Relaxed structures from a DFT study of the reaction Si-O + NH3 → Si-NH2 + H-O of one molecule with one Si-O bond in amorphous TiSi2O6

They can include metastable forms, forms that only their symmetry keeps from distorting, and reference structures, such as a clean host or a free molecule. Many lattices were held, and may come from another functional. Learned potentials proposed many of the starting structures, and made any amorphous part.

A cell of the film with the gas or its products, at a minimum along the reaction's path (3 H, 1 N, 72 O, 24 Si and 12 Ti atoms), relaxed in r2SCAN+rVV10:
112
Lattice="11.4199 -0.3749 0.1033 -0.3568 11.3142 0.1828 0.1033 0.1897 11.7594" pbc="T T T"
O 7.247 3.552 0.477
O 3.1 7.412 0.532
O 0.16 4.386 0.578
O 6.179 10.927 0.704
O 4.171 0.667 0.775
O 10.167 7.099 0.818
Si 2.848 8.994 0.759
O 9.556 9.628 0.791
O 9.011 1.078 0.855
Si 3.543 2.122 1.011
H 0.263 7.268 1.61
O 4.67 3.122 1.691
O 5.175 5.842 1.668
H 1.852 6.805 1.76
O 7.645 6.809 1.825
O 2.24 1.969 1.966
O 2.346 4.809 1.963
Ti 9.17 10.912 1.955
Ti 6.965 2.885 2.131
Si 0.476 4.865 2.111
N 0.915 6.688 2.172
Si 6.25 11.019 2.341
O 2.757 9.23 2.355
Ti 9.354 6.621 2.469
O 6.412 1.234 2.607
Ti 3.917 4.549 2.702
O 10.262 4.963 2.791
O 7.686 10.451 2.838
O 10.872 0.01 2.904
O 8.643 2.767 2.913
O 5.093 10.127 2.969
H 0.93 7.042 3.135
O 0.573 3.644 3.22
Ti 6.563 6.243 3.174
Si 1.864 2.656 3.404
O 6.747 4.23 3.402
O 10.096 7.912 3.528
Si 3.619 9.89 3.565
O 3.2 3.377 3.968
Ti 8.647 4.113 4.078
O 4.648 5.631 4.122
O 8.292 5.963 4.051
O 6.262 7.774 4.088
O 2.877 11.191 4.116
Ti 0.117 0.253 4.434
O 1.454 1.536 4.528
O 3.887 8.804 4.752
Si 10.627 8.097 5.046
O 0.083 9.837 4.979
O 0.262 7.272 5.301
Si 5.336 8.277 5.317
Ti 3.189 0.709 5.639
O 2.555 6.046 5.632
Si 4.151 5.753 5.674
O 10.37 0.369 5.786
O 8.623 3.561 5.828
O 4.9 0.272 5.989
O 9.391 8.165 6.104
O 6.086 9.435 6.171
O 4.972 7.017 6.279
Si 1.424 6.903 6.395
O 2.987 2.293 6.565
O 4.51 4.473 6.559
O 2.017 10.84 6.912
O 2.058 8.216 7.066
Si 5.314 10.511 7.12
Si 10.179 0.409 7.397
Si 4.005 3.195 7.405
Si 8.823 3.253 7.425
O 0.781 5.966 7.535
O 9.167 1.663 7.643
O 5.275 2.265 7.78
Si 2.539 9.57 7.791
O 6.73 -0.026 7.89
O 9.959 4.294 7.94
Ti 9.096 8.394 7.876
O 4.153 9.689 7.934
O 0.147 1.246 8.045
O 9.389 10.227 8.076
O 7.564 3.387 8.444
Si 10.844 5.528 8.509
O 10.135 6.994 8.458
O 7.479 7.831 8.516
O 3.364 3.718 8.812
Ti 6.437 1.488 8.873
O 1.898 9.562 9.27
Si 0.256 1.467 9.649
O 11.246 5.167 10.044
O 5.306 0.666 10.07
Si 7.37 7.287 10.065
O 0.605 2.972 10.165
O 5.623 3.511 10.185
O 7.68 5.685 10.156
O 1.256 0.368 10.272
O 10.178 0.756 10.305
Si 4.029 3.87 10.272
O 7.702 1.787 10.37
Ti 7.384 3.916 10.403
O 10.941 8.947 10.471
Si 0.961 10.058 10.471
O 3.969 5.394 10.807
O 5.938 7.516 10.796
O 8.503 8.17 10.806
O 9.634 3.289 10.931
Si 11.201 3.839 10.951
Si 9.135 1.706 11.072
O 3.257 2.919 11.322
Si 9.851 8.515 11.604
O 4.135 9.873 11.674
Si 4.857 11.316 11.703
Ti 4.695 6.672 11.819
O 1.525 9.617 11.918

A cell of the film after the reaction (3 H, 1 N, 72 O, 24 Si and 12 Ti atoms), relaxed in r2SCAN+rVV10:
112
Lattice="11.4199 -0.3749 0.1033 -0.3568 11.3142 0.1828 0.1033 0.1897 11.7594" pbc="T T T"
O 1.37 9.36 0.197
O 7.311 3.486 0.479
O 3.068 7.339 0.526
O -0.012 4.239 0.591
O 6.116 10.893 0.65
O 4.101 0.698 0.702
O 10.15 7.078 0.747
Si 2.776 8.909 0.824
O 9.538 9.622 0.787
O 9.036 1.076 0.852
Si 3.572 2.19 0.947
H 2.69 5.965 1.388
H 0.768 6.88 1.502
O 4.759 3.118 1.63
O 5.332 5.99 1.622
O 2.274 2.105 1.908
O 2.786 5.103 1.857
O 7.822 6.978 1.869
Ti 9.145 10.892 1.964
Ti 6.854 2.802 2.09
Si -0.074 4.729 2.131
N 0.402 6.384 2.309
Si 6.177 10.959 2.287
O 2.678 9.121 2.423
Ti 9.55 6.609 2.472
O 6.258 1.158 2.55
O 9.803 4.643 2.747
Ti 4.252 4.603 2.759
O 7.627 10.443 2.795
O 10.854 -0.006 2.916
O 5.015 10.044 2.873
O 8.377 2.581 3.109
H 0.942 6.611 3.144
O 0.6 3.696 3.165
Ti 6.696 6.417 3.15
O 6.569 4.27 3.27
Si 1.914 2.753 3.355
O 10.079 7.92 3.596
Si 3.582 9.836 3.578
O 3.237 3.522 3.876
Ti 8.356 4.057 4.122
O 8.246 5.946 4.1
O 6.344 7.912 4.099
O 2.861 11.158 4.118
O 4.732 5.78 4.151
Ti 0.21 0.268 4.399
O 1.523 1.612 4.46
O 3.929 8.824 4.804
O 0.167 9.849 4.949
Si 10.696 8.118 5.077
Si 5.406 8.344 5.342
O 0.305 7.284 5.36
Ti 3.218 0.739 5.623
Si 4.235 5.841 5.705
O 2.637 6.105 5.71
O 10.495 0.363 5.784
O 8.478 3.581 5.882
O 4.925 0.314 5.975
O 9.474 8.217 6.149
O 6.138 9.513 6.19
O 5.074 7.085 6.321
Si 1.476 6.941 6.448
O 3.049 2.364 6.495
O 4.612 4.515 6.516
O 2.052 10.903 6.935
O 2.074 8.275 7.11
Si 5.343 10.572 7.13
Si 10.239 0.41 7.387
Si 4.067 3.249 7.36
Si 8.843 3.261 7.44
O 9.262 1.692 7.605
O 0.844 5.993 7.591
O 5.311 2.302 7.757
Si 2.567 9.63 7.821
O 6.745 0.032 7.911
O 9.997 4.32 7.882
Ti 9.133 8.41 7.906
O 4.182 9.746 7.941
O 0.204 1.194 8.072
O 9.391 10.252 8.071
O 7.633 3.38 8.516
Si 10.873 5.534 8.507
O 10.163 6.993 8.481
O 7.494 7.8 8.455
O 3.433 3.798 8.765
Ti 6.373 1.493 8.94
O 1.937 9.618 9.307
Si 0.259 1.421 9.674
O 5.202 0.586 10.031
Si 7.367 7.324 10.019
O 11.225 5.13 10.052
O 0.583 2.939 10.164
O 5.664 3.406 10.18
Si 4.11 3.916 10.225
O 7.595 5.708 10.202
O 10.167 0.706 10.291
O 1.261 0.363 10.357
O 7.657 1.683 10.388
Ti 7.424 3.916 10.414
O 10.94 8.97 10.451
Si 0.966 10.052 10.508
O 4.182 5.447 10.74
O 5.956 7.666 10.747
O 8.525 8.211 10.711
O 9.568 3.232 10.818
Si 11.132 3.779 10.909
Si 9.102 1.637 11.049
O 3.27 3.039 11.287
Si 9.843 8.519 11.58
Si 4.772 11.273 11.684
Ti 4.785 6.76 11.785
O 4.058 9.825 11.755

A cell of the film with the gas or its products, at a minimum along the reaction's path (3 H, 1 N, 72 O, 24 Si and 12 Ti atoms), relaxed in r2SCAN+rVV10:
112
Lattice="11.8276 0.0643 -0.23 0.0642 11.7037 0.0183 -0.2289 0.0183 12.0015" pbc="T T T"
Si 2.741 9.887 0.014
H 9.746 8.482 0.137
O 10.519 4.612 0.155
O 2.409 11.45 0.221
O 6.589 0.261 0.374
O 6.737 8.334 0.394
Ti 5.26 4.06 0.593
O 9.147 0.51 0.92
O 3.986 7.125 1.07
O 6.25 5.425 1.312
O 2.16 2.056 1.489
O 2.437 9.156 1.462
Si 7.687 0.122 1.573
Si 1.929 0.463 1.604
O 2.17 4.677 1.725
O 0.347 0.201 1.851
Ti 10.651 1.195 1.908
O 4.421 3.29 1.985
Ti 10.27 4.614 1.966
Ti 6.771 8.81 2.139
Si 3.568 8.243 2.187
O 7.772 10.317 2.184
Si 2.818 3.3 2.297
O 10.745 2.944 2.355
O 8.548 4.925 2.429
O 4.99 9.068 2.405
Si 7.138 5.687 2.659
O 7.354 1.161 2.765
O 2.932 11.591 2.805
O 11.304 5.753 2.926
O 7.407 7.288 2.863
O 10.059 0.569 3.5
O 3.143 7.717 3.646
O 5.243 0.148 3.906
O 2.573 3.154 3.874
O 6.344 5.178 3.972
Si 6.502 1.144 4.142
Si 3.753 11.486 4.191
O 0.62 1.486 4.518
O 6.082 2.65 4.482
O 10.718 8.206 4.489
Ti 11.024 6.404 4.596
O 3.582 10.028 4.849
O 0.363 10.465 4.825
Ti 11.192 0.39 4.901
Si 2.046 2.09 4.965
Si 3.691 8.425 5.015
O 3.11 0.892 5.193
Si 6.216 4.099 5.165
O 9.579 5.538 5.226
O 5.251 8.047 5.297
O 7.362 0.614 5.41
Si 11.264 9.44 5.378
O 10.118 10.476 5.918
O 4.866 4.298 6.05
O 0.496 6.125 6.071
O 7.495 4.235 6.163
O 2.841 7.86 6.254
O 6.401 10.131 6.336
O 1.861 2.836 6.351
Si 8.974 4.792 6.538
Si 6.107 8.583 6.564
O 10.938 1.048 6.691
O 7.474 7.73 6.731
Si 6.947 11.574 6.792
O 0.261 8.754 6.86
O 9.937 3.574 6.974
Ti 1.34 7.372 7.112
O 5.638 0.647 7.459
Ti 10.033 11.377 7.636
Si 4.62 4.34 7.657
O 8.953 5.872 7.761
O 8.206 11.441 7.785
Si 2.241 2.801 7.908
O 5.266 8.376 7.952
O 3.058 4.207 8.101
O 5.142 5.756 8.132
Si 8.218 7.262 8.111
Ti 10.861 2.596 8.197
O 3.282 1.604 8.306
O 5.42 3.11 8.367
Si 4.895 1.573 8.547
O 10.833 10.185 8.646
O 0.838 2.677 8.674
O 9.136 8.438 8.665
Si 5.506 7.088 8.912
O 1.496 7.288 8.923
O 10.175 1.056 9.101
O 7.089 7.015 9.272
O 10.413 3.61 9.661
Si 10.051 9.205 9.814
O 5.236 1.039 10.041
O 11.274 8.193 10.209
O 4.647 7.183 10.259
Si 1.015 7.829 10.376
O 7.832 1.34 10.498
O 9.648 10.598 10.709
Ti 9.481 0.703 10.807
O 1.705 9.237 10.802
H 9.213 7.228 11.145
Si 6.35 1.378 11.164
Si 10.988 3.52 11.171
N 9.082 8.237 11.252
O 0.755 3.798 11.366
H 8.077 8.408 11.354
O 3.668 4.569 11.51
O 1.384 6.675 11.457
O 10.638 1.988 11.719
O 4.083 9.63 11.674
O 6.075 2.848 11.787
Ti 4.818 8 11.834
Ti 1.945 5.026 11.937

A cell of the film after the reaction (3 H, 1 N, 72 O, 24 Si and 12 Ti atoms), relaxed in r2SCAN+rVV10:
112
Lattice="11.8276 0.0643 -0.23 0.0642 11.7037 0.0183 -0.2289 0.0183 12.0015" pbc="T T T"
O 10.886 2.152 -0.086
O 1.998 11.418 0.201
O 10.669 4.779 0.254
O 6.804 8.645 0.347
O 6.505 0.318 0.514
Ti 5.296 4.019 0.62
O 4.107 7.253 0.825
O 8.986 0.861 1.18
O 2.106 2.049 1.413
O 6.247 5.382 1.362
O 2.329 9.095 1.357
Si 1.724 0.489 1.595
O 2.25 4.66 1.731
Si 7.56 0.291 1.758
O 4.422 3.181 1.964
Si 3.564 8.259 1.989
O 0.183 0.365 2.066
Ti 10.326 4.798 2.058
Ti 6.73 8.959 2.118
Ti 10.506 1.361 2.191
O 4.913 9.203 2.208
Si 2.819 3.231 2.269
O 8.613 5.2 2.449
O 7.694 10.484 2.373
O 10.641 3.122 2.559
Si 7.111 5.759 2.687
O 2.783 11.564 2.725
O 7.116 1.314 2.931
O 7.204 7.38 2.865
O 11.393 5.848 3.09
O 3.195 7.609 3.409
O 9.916 0.684 3.768
O 2.52 3.034 3.832
O 5.049 0.075 3.919
O 6.389 5.099 3.984
Si 3.552 11.405 4.129
Si 6.209 1.151 4.257
O 5.624 2.606 4.646
O 0.465 1.61 4.738
O 10.739 8.188 4.748
O 3.386 9.916 4.708
Ti 11.052 6.39 4.782
Si 3.667 8.334 4.788
O 0.289 10.507 4.929
Si 1.985 2.074 5.009
O 5.264 8.111 4.993
Ti 11.122 0.41 5.087
O 2.896 0.749 5.185
Si 6.208 4.02 5.172
O 9.621 5.439 5.323
O 7.078 0.585 5.502
Si 11.312 9.453 5.575
O 7.662 3.726 5.831
O 2.868 7.664 6.001
O 10.151 10.445 6.166
O 5.156 4.575 6.286
O 0.501 6.109 6.284
Si 6.102 8.378 6.343
O 2.063 2.892 6.367
Si 8.955 4.473 6.446
O 7.434 7.452 6.392
O 6.51 9.92 6.439
O 10.943 0.981 6.905
Si 6.844 11.437 6.861
O 10.035 3.428 7.002
O 0.455 8.821 6.989
Ti 1.509 7.375 7.119
O 5.484 0.312 7.619
O 5.159 7.946 7.6
O 8.473 5.404 7.684
Si 4.808 4.271 7.848
Si 8.191 6.977 7.755
O 8.155 11.484 7.808
Si 2.327 2.811 7.946
Ti 9.961 11.388 7.851
O 9.525 7.838 7.965
O 3.219 4.16 8.199
Ti 10.917 2.561 8.322
O 5.512 2.872 8.285
O 3.256 1.543 8.393
Si 4.861 1.411 8.621
O 0.889 2.736 8.659
O 5.381 5.483 8.714
Si 5.609 7.055 8.872
O 2.041 7.307 8.868
O 10.574 10.025 8.861
O 7.216 7.285 9.024
O 10.219 1.021 9.261
Si 10.221 8.508 9.271
O 11.488 7.596 9.621
O 10.434 3.619 9.757
O 5.2 0.991 10.148
O 4.852 7.55 10.18
Si 1.223 7.681 10.221
O 7.817 1.213 10.581
H 8.264 8.609 10.646
N 9.276 8.534 10.718
O 1.452 9.2 10.75
Ti 9.544 0.89 11.053
Si 6.346 1.35 11.235
Si 11.04 3.64 11.265
H 9.479 7.758 11.346
H 9.717 9.974 11.28
O 0.815 3.832 11.351
O 1.556 6.648 11.406
O 10.002 10.948 11.444
O 3.742 4.521 11.487
O 3.851 9.853 11.541
Ti 4.874 8.376 11.739
O 6.14 2.864 11.782
Ti 2.048 4.999 11.938
Si 2.268 9.929 11.938

A cell of the film with the gas or its products, at a minimum along the reaction's path (3 H, 1 N, 72 O, 24 Si and 12 Ti atoms), relaxed in r2SCAN+rVV10:
112
Lattice="11.4199 -0.3749 0.1033 -0.3568 11.3142 0.1828 0.1033 0.1897 11.7594" pbc="T T T"
O 1.465 9.545 0.296
O 2.974 7.405 0.456
O 7.195 3.553 0.592
O 0.24 4.319 0.73
O 4.12 0.589 0.817
Si 2.869 8.977 0.824
O 6.196 10.948 0.847
O 9.006 1.101 1.026
Si 3.484 2.05 1.015
O 10.148 7.053 0.96
O 9.497 9.58 0.965
O 4.622 3.057 1.633
O 5.057 5.987 1.732
H 1.902 6.818 1.774
H 0.293 7.229 1.751
O 2.204 1.908 2.006
O 7.62 6.789 1.961
O 2.4 4.749 2.105
Ti 9.147 10.912 2.093
Ti 6.718 2.921 2.224
Si 0.652 4.827 2.225
N 1.002 6.671 2.255
O 2.833 9.096 2.435
Si 6.232 11.032 2.487
Ti 9.313 6.506 2.558
O 6.314 1.233 2.749
Ti 4.014 4.455 2.855
O 10.424 4.919 2.922
O 7.678 10.509 3.014
O 10.849 -0.004 3.05
O 5.128 10.057 3.086
O 8.381 2.922 3.175
Ti 6.435 6.157 3.203
H 1.087 7.03 3.211
O 6.086 4.25 3.28
O 0.625 3.59 3.361
Si 1.896 2.558 3.476
O 9.973 7.726 3.716
Si 3.653 9.783 3.661
O 3.273 3.219 4.024
O 8.206 5.533 4.006
Ti 9.185 4.033 4.217
O 4.417 5.737 4.215
O 2.877 11.072 4.192
O 6.318 7.609 4.292
Ti 0.116 0.174 4.563
O 1.477 1.436 4.595
O 3.921 8.708 4.854
O 0.024 9.732 5.038
Si 10.568 7.996 5.2
O 0.195 7.183 5.502
Si 5.345 8.165 5.464
Ti 3.208 0.627 5.702
Si 4.075 5.711 5.804
O 10.397 0.33 5.928
O 2.475 5.943 5.883
O 8.933 3.543 5.998
O 4.911 0.183 6.068
O 9.344 8.113 6.261
O 6.081 9.334 6.315
O 4.915 6.943 6.449
O 3.008 2.209 6.627
O 4.527 4.375 6.563
Si 1.368 6.853 6.602
O 1.998 10.79 6.984
O 2.018 8.187 7.211
Si 5.311 10.439 7.23
Si 10.181 0.377 7.537
Si 4.027 3.124 7.453
Si 8.885 3.222 7.593
O 9.145 1.606 7.809
O 0.742 5.957 7.776
O 5.287 2.194 7.87
Si 2.511 9.551 7.912
O 6.741 -0.087 7.977
Ti 9.068 8.373 8.03
O 4.126 9.661 8.057
O 0.139 1.244 8.176
O 9.4 10.198 8.224
O 9.963 4.241 8.263
O 7.553 3.356 8.523
O 10.092 6.983 8.643
O 7.45 7.821 8.649
O 3.373 3.686 8.837
Si 10.813 5.528 8.753
Ti 6.485 1.446 8.945
O 1.859 9.588 9.388
Si 0.244 1.497 9.774
O 5.379 0.617 10.168
O 0.591 3.014 10.245
Si 7.353 7.253 10.19
O 5.594 3.485 10.272
Si 3.989 3.817 10.32
O 11.233 5.228 10.294
O 7.674 5.656 10.263
O 1.244 0.402 10.395
O 10.182 0.782 10.473
O 7.723 1.81 10.493
Ti 7.342 3.889 10.514
Si 0.95 10.096 10.61
O 10.944 8.95 10.664
O 3.899 5.327 10.879
O 5.903 7.477 10.876
O 8.492 8.132 10.941
O 9.648 3.307 11.136
Si 11.214 3.845 11.117
Si 9.137 1.734 11.24
O 3.196 2.823 11.317
Ti 4.597 6.663 11.843
Si 9.828 8.488 11.759
O 4.219 9.8 11.781
Si 4.891 11.272 11.799

A cell of the film with the gas or its products, at a minimum along the reaction's path (3 H, 1 N, 72 O, 24 Si and 12 Ti atoms), relaxed in r2SCAN+rVV10:
112
Lattice="11.4199 -0.3749 0.1033 -0.3568 11.3142 0.1828 0.1033 0.1897 11.7594" pbc="T T T"
O 1.443 9.528 0.308
O 2.955 7.389 0.48
O 7.185 3.546 0.599
O 0.226 4.335 0.745
O 4.101 0.58 0.82
Si 2.848 8.963 0.836
O 6.176 10.933 0.848
O 8.987 1.095 1.036
Si 3.472 2.043 1.02
O 10.167 7.052 0.988
O 9.506 9.577 0.982
O 4.615 3.045 1.638
O 5.05 5.98 1.739
H 0.333 7.234 1.823
O 2.192 1.903 2.014
H 1.937 6.838 1.984
O 7.619 6.776 1.968
O 2.397 4.739 2.101
Ti 9.136 10.909 2.104
Ti 6.71 2.91 2.23
Si 0.652 4.824 2.243
N 1.002 6.666 2.371
O 2.814 9.09 2.447
Si 6.217 11.019 2.487
Ti 9.31 6.498 2.569
O 6.305 1.221 2.751
Ti 4.011 4.446 2.857
O 10.411 4.91 2.935
O 7.662 10.491 3.011
O 10.827 0.005 3.071
O 5.112 10.05 3.089
O 8.369 2.914 3.185
Ti 6.429 6.15 3.209
O 6.076 4.241 3.286
H 0.981 6.985 3.346
O 0.624 3.59 3.377
Si 1.891 2.553 3.485
O 9.955 7.718 3.737
Si 3.638 9.776 3.67
O 3.269 3.212 4.029
O 8.19 5.525 4.021
Ti 9.171 4.026 4.228
O 4.405 5.73 4.218
O 2.863 11.066 4.201
O 6.306 7.604 4.295
Ti 0.11 0.172 4.575
O 1.472 1.432 4.603
O 3.908 8.702 4.862
O 0.013 9.727 5.043
Si 10.553 7.996 5.217
O 0.186 7.182 5.511
Si 5.334 8.159 5.469
Ti 3.198 0.621 5.711
Si 4.065 5.706 5.808
O 10.401 0.326 5.948
O 2.465 5.942 5.888
O 8.923 3.534 6.008
O 4.902 0.176 6.076
O 9.334 8.115 6.281
O 6.07 9.325 6.325
O 4.907 6.935 6.453
O 2.998 2.204 6.634
O 4.516 4.369 6.567
Si 1.36 6.851 6.612
O 1.987 10.786 6.993
O 2.009 8.184 7.221
Si 5.301 10.433 7.238
Si 4.017 3.119 7.459
Si 10.183 0.376 7.556
Si 8.877 3.216 7.604
O 9.144 1.603 7.824
O 0.733 5.953 7.784
O 5.279 2.189 7.874
Si 2.501 9.548 7.923
O 6.732 -0.089 7.982
Ti 9.065 8.375 8.052
O 4.116 9.658 8.069
O 0.138 1.245 8.197
O 9.402 10.198 8.245
O 9.953 4.239 8.271
O 7.543 3.349 8.531
O 10.085 6.978 8.657
O 7.449 7.834 8.681
O 3.363 3.68 8.843
Si 10.805 5.523 8.762
Ti 6.472 1.44 8.954
O 1.847 9.587 9.398
Si 0.238 1.495 9.796
O 5.363 0.607 10.172
Si 7.343 7.252 10.216
O 0.584 3.01 10.272
O 5.583 3.472 10.278
Si 3.98 3.813 10.326
O 11.223 5.222 10.302
O 7.655 5.652 10.273
O 1.234 0.395 10.416
O 10.174 0.779 10.489
O 7.712 1.804 10.501
Ti 7.329 3.883 10.522
Si 0.937 10.089 10.621
O 10.929 8.942 10.67
O 3.896 5.324 10.881
O 5.893 7.48 10.898
O 8.487 8.112 10.982
Si 11.203 3.845 11.134
O 9.638 3.303 11.15
Si 9.125 1.73 11.251
O 3.184 2.821 11.324
Si 9.83 8.48 11.781
O 4.193 9.79 11.786
Si 4.87 11.259 11.803
Ti 4.581 6.66 11.855

A cell of the film after the reaction (3 H, 1 N, 72 O, 24 Si and 12 Ti atoms), relaxed in r2SCAN+rVV10:
112
Lattice="11.4199 -0.3749 0.1033 -0.3568 11.3142 0.1828 0.1033 0.1897 11.7594" pbc="T T T"
Ti 4.561 6.483 0.187
O 1.364 9.358 0.265
O 0.457 4.322 0.487
O 7.344 3.57 0.563
O 3.042 7.361 0.652
O 4.126 0.608 0.808
O 10.225 7.05 0.777
O 6.147 10.841 0.771
Si 2.788 8.934 0.884
O 9.587 9.583 0.882
O 9.001 1.046 0.996
Si 3.582 2.092 1.028
O 4.785 3.011 1.665
H 0.873 7.067 1.662
Si 1.187 4.798 1.841
O 2.8 4.854 1.79
O 5.302 5.922 1.756
O 2.297 1.981 2.017
Ti 9.148 10.844 2.053
Ti 6.997 2.82 2.188
N 0.559 6.35 2.321
O 8.018 6.45 2.294
Si 6.226 10.951 2.405
Ti 9.795 6.54 2.499
O 2.682 9.224 2.474
O 6.464 1.164 2.673
Ti 4.321 4.458 2.81
O 7.652 10.332 2.883
O 10.82 0.005 3.024
O 5.007 10.152 3.034
O 8.526 2.886 3.133
O 0.792 3.796 3.091
H 0.934 6.603 3.244
O 6.382 4.124 3.378
Ti 6.55 6.327 3.412
Si 1.955 2.677 3.451
O 10.116 7.905 3.623
H 10.566 4.352 3.73
Si 3.549 9.917 3.66
O 9.845 5.008 3.808
O 3.308 3.406 3.964
O 6.191 7.956 4.085
O 4.647 5.725 4.216
O 2.817 11.232 4.211
Ti 0.106 0.31 4.534
Ti 8.171 4.121 4.46
O 1.423 1.649 4.59
O 7.52 5.78 4.846
O 3.843 8.888 4.892
Si 10.666 8.118 5.138
O 0.067 9.892 5.074
O 0.341 7.338 5.379
Si 5.32 8.369 5.39
Ti 3.204 0.727 5.744
Si 4.202 5.807 5.784
O 2.6 6.048 5.781
O 10.346 0.385 5.893
O 8.418 3.316 6.048
O 4.909 0.305 6.08
O 9.409 8.135 6.169
O 6.105 9.499 6.25
O 5.006 7.094 6.351
Si 1.46 6.933 6.494
O 3.044 2.353 6.601
O 4.604 4.505 6.627
O 2.047 10.862 7.032
O 2.099 8.226 7.194
Si 5.341 10.558 7.221
Si 10.168 0.337 7.507
Si 4.07 3.228 7.468
Si 8.812 3.165 7.607
O 0.752 5.987 7.585
O 9.22 1.606 7.874
O 5.311 2.276 7.877
Ti 9.036 8.343 7.933
Si 2.575 9.587 7.907
O 6.757 0.02 7.985
O 9.952 4.263 7.961
O 4.188 9.726 8.037
O 0.167 1.071 8.141
O 9.33 10.163 8.143
Si 10.816 5.508 8.546
O 10.068 6.951 8.539
O 7.583 3.353 8.633
O 7.419 7.824 8.61
O 3.412 3.756 8.864
Ti 6.435 1.495 9.026
O 1.936 9.556 9.386
Si 0.283 1.389 9.724
O 5.302 0.589 10.149
O 0.659 2.929 10.082
O 11.247 5.126 10.065
Si 7.311 7.301 10.167
O 5.629 3.413 10.308
Si 4.057 3.867 10.337
O 7.603 5.696 10.257
O 1.299 0.34 10.4
O 10.227 0.724 10.459
O 7.738 1.762 10.514
Ti 7.374 3.921 10.533
O 10.924 8.966 10.501
Si 0.965 10.028 10.569
Si 11.303 3.777 10.928
O 4.049 5.39 10.856
O 5.899 7.558 10.927
O 8.471 8.17 10.898
O 9.75 3.241 11.087
Si 9.176 1.685 11.208
O 3.244 2.921 11.367
Si 9.853 8.502 11.643
O 4.074 9.804 11.78
Si 4.823 11.23 11.776

A cell of the film after the gas was taken out (72 O, 24 Si and 12 Ti atoms), relaxed in r2SCAN+rVV10:
108
Lattice="11.4199 -0.3749 0.1033 -0.3568 11.3142 0.1828 0.1033 0.1897 11.7594" pbc="T T T"
O 2.917 7.419 0.33
O 1.454 9.623 0.377
O 7.147 3.552 0.588
O 0.169 4.153 0.702
O 4.199 0.722 0.812
O 10.248 7.063 0.931
Si 2.819 8.934 0.878
O 6.2 10.975 0.887
O 9.076 1.07 1.006
Si 3.492 2.143 0.992
O 9.404 9.53 0.968
O 4.5 3.258 1.649
O 4.995 6.11 1.724
O 7.737 6.82 1.914
O 2.218 1.913 1.976
Ti 9.13 10.874 2.105
Ti 6.667 3.023 2.241
Si 0.53 4.603 2.21
O 2.07 5.15 2.249
Ti 9.47 6.594 2.524
O 2.852 8.98 2.489
Si 6.202 11.107 2.524
O 6.271 1.326 2.747
Ti 3.821 4.687 2.844
O 10.633 5.038 2.929
O 10.892 -0.145 3.026
O 8.386 3.03 3.123
Ti 6.492 6.227 3.083
O 5.092 10.137 3.125
O 7.65 10.605 3.068
O 0.48 3.342 3.269
O 6.064 4.387 3.273
Si 1.859 2.477 3.463
O 10.072 7.782 3.727
Si 3.648 9.715 3.696
O 3.111 3.382 3.938
O 8.324 5.581 3.957
Ti 9.223 4.074 4.213
O 4.298 5.791 4.229
O 6.354 7.602 4.256
O 2.812 10.96 4.254
Ti 0.141 0.117 4.556
O 1.519 1.378 4.607
O 3.981 8.668 4.891
Si 10.621 7.968 5.245
O 0.062 9.715 5.177
Si 5.411 8.127 5.47
O 0.209 7.151 5.602
Ti 3.225 0.543 5.744
Si 4.096 5.695 5.844
O 10.394 0.334 5.868
O 8.89 3.562 5.968
O 2.514 5.904 6.048
O 4.938 0.103 6.068
O 9.334 8.065 6.24
O 6.148 9.288 6.333
O 5.009 6.891 6.449
O 4.602 4.326 6.508
O 3.061 2.193 6.552
Si 1.39 6.841 6.694
O 2.05 10.78 7.11
Si 5.357 10.383 7.245
O 2.044 8.181 7.287
Si 4.067 3.095 7.409
Si 10.175 0.366 7.479
Si 8.874 3.226 7.568
O 9.173 1.619 7.757
O 5.297 2.143 7.856
O 0.761 5.961 7.88
Ti 9.046 8.365 7.998
Si 2.569 9.52 8.005
O 0.142 1.195 8.125
O 4.191 9.601 8.094
O 9.947 4.268 8.214
O 9.373 10.194 8.161
O 6.416 11.199 8.167
O 7.563 3.328 8.533
O 10.081 6.996 8.643
O 7.436 7.806 8.633
O 3.405 3.685 8.781
Si 10.785 5.538 8.769
Ti 6.462 1.394 8.971
O 1.951 9.561 9.496
Si 0.232 1.466 9.719
O 5.361 0.529 10.163
O 0.541 3.003 10.155
Si 7.349 7.25 10.176
O 5.592 3.408 10.253
Si 4.007 3.829 10.272
O 11.139 5.212 10.323
O 7.603 5.635 10.252
O 1.266 0.42 10.364
O 10.171 0.74 10.418
O 7.69 1.739 10.505
Ti 7.338 3.86 10.499
O 10.967 9 10.673
Si 0.988 10.117 10.659
O 3.974 5.347 10.816
O 5.919 7.546 10.875
O 8.547 8.07 10.899
O 9.581 3.258 11.073
Si 11.148 3.791 11.065
Si 9.122 1.666 11.212
O 3.165 2.889 11.291
Si 9.855 8.479 11.739
Ti 4.564 6.736 11.786
Si 4.89 11.276 11.839
O 4.193 9.826 11.915
